* Ti2NbSr3O9 [Cmmm], v_O (q = 0) (site 2 of 4), 30 atoms/cell: PBEsol electronic density of states near the Fermi level (within about 0.4 eV) 0.308 states/eV per atom
* TiPd2 [I4/mmm]: LDA electronic density of states near the Fermi level (within about 0.4 eV) 0.660 states/eV per atom
* SnHfS3Te [Cm], v_Hf (q = 0) (5-fold site), 24 atoms/cell: r2SCAN (remark: doubtful: the average over energy may be far from the value at the Fermi level itself, and can even change the other way) electronic density of states near the Fermi level (within about 0.4 eV) 0.081 states/eV per atom
* A15 IrCr3: LDA electronic density of states near the Fermi level (within about 0.4 eV) 1.376 states/eV per atom
* Cu2AuLa [Cmcm]: r2SCAN electronic density of states near the Fermi level (within about 0.4 eV) 0.511 states/eV per atom
* WV2Si3Ge3 [C2]: vdW-DF3-opt1 electronic density of states near the Fermi level (within about 0.4 eV) 0.438 states/eV per atom
* NiVP [P-62m], As_P (3-fold site), 1/9 substitution: r2SCAN electronic density of states near the Fermi level (within about 0.4 eV) 0.868 states/eV per atom
* Ag4La3Mg [P4/mmm], Mg_La (q = 0) (12-fold site), 32 atoms/cell: r2SCAN electronic density of states near the Fermi level (within about 0.4 eV) 0.835 states/eV per atom
* MoBr2Cl2 [C2/m]: HSE06 electronic density of states near the Fermi level (within about 0.4 eV) 0.203 states/eV per atom, spin polarisation near the Fermi level 99.96 %, largest local magnetic moment (spin contribution) 0.751 Bohr magnetons
* Sc2FeAg [P4/mmm]: HSE06 electronic density of states near the Fermi level (within about 0.4 eV) 0.357 states/eV per atom
* RuZr5HfS [P1]: PBEsol electronic density of states near the Fermi level (within about 0.4 eV) 0.747 states/eV per atom, formation energy referenced to the P-1 phases of Zr6RuS and Hf6RuS -4.945 meV atom⁻¹
* RhIr3La2Ge4 [P-4m2]: r²SCAN-L electronic density of states near the Fermi level (within about 0.4 eV) 0.548 states/eV per atom
* A15 trichromium silicide: PBEsol electronic density of states near the Fermi level (within about 0.4 eV) 0.682 states/eV per atom
* HfTi4NbN6 [Pm], Zr substituting for Ti (site 4 of 4), 1 in 8: r²SCAN+SOC electronic density of states near the Fermi level (within about 0.4 eV) 0.385 states/eV per atom
* ordered In0.4Ga0.6Sb [F222]: r²SCAN+SOC electronic density of states near the Fermi level (within about 0.4 eV) 0.384 states/eV per atom
* MgCu4Sn [F-43m]: r²SCAN+rVV10 electronic density of states near the Fermi level (within about 0.4 eV) 0.195 states/eV per atom
* Co2FeScSb2 [Pmn2_1]: r2SCAN electronic density of states near the Fermi level (within about 0.4 eV) 0.457 states/eV per atom, spin polarisation near the Fermi level 42.35 %, largest local magnetic moment (spin contribution) 3.087 Bohr magnetons
* Cu2MgSr [P6_3/mmc], Cu_Mg (q = 0), 32 atoms/cell: r²SCAN+SOC electronic density of states near the Fermi level (within about 0.4 eV) 0.439 states/eV per atom
* CoTiSi4 [R-3m]: optPBE-vdW electronic density of states near the Fermi level (within about 0.4 eV) 0.344 states/eV per atom
* SrGa6 [P4/mmm], Si substituting for Ga (3-fold site), 1 in 24: LDA (VWN) electronic density of states near the Fermi level (within about 0.4 eV) 0.299 states/eV per atom
* Cu3Ni2Co3 [R3m], Mn_Co (next to 9 Co and 3 Cu), doped with 8.33% manganese: r2SCAN electronic density of states near the Fermi level (within about 0.4 eV) 0.793 states/eV per atom, spin polarisation near the Fermi level -59.20 %, total magnetic moment per cell 27.91 Bohr magnetons, largest local magnetic moment (spin contribution) 3.465 Bohr magnetons
* A15 AuNb3, Ca_Au, 1/8 substitution: r²SCAN+SOC electronic density of states near the Fermi level (within about 0.4 eV) 1.098 states/eV per atom
* Nb3Ca2O8 [C2/m], Bi_Nb (site 2 of 2), 1/6 substitution: PBEsol electronic density of states near the Fermi level (within about 0.4 eV) 0.278 states/eV per atom
* NiCaSb2 [P4/nmm], v_Ca (q = 0), 32 atoms/cell: HSE06 electronic density of states near the Fermi level (within about 0.4 eV) 0.424 states/eV per atom